HSE predicts that HfMgO6PbTi (F-43m) has a computed bandgap energy of 3.1 eV.
GFN1-xTB (tight binding) gives Se3Zr (P21/m) (+1.5% uniaxial strain along [100]) a computed bandgap energy of 0.2 eV. When unstrained Se3Zr (Se3Zr type, P21/m) is measured, the optical gap is 1.25 eV.
GGA-PBEsol predicts that GeTi3O8 (P312) (-3% uniaxial strain along [0001]) has a computed bandgap energy of 3.6 eV.
r²SCAN predicts that monoclinic LiO2Y (-3.6% uniaxial strain along [010], other dimensions held) has a computed bandgap energy of 5.0 eV.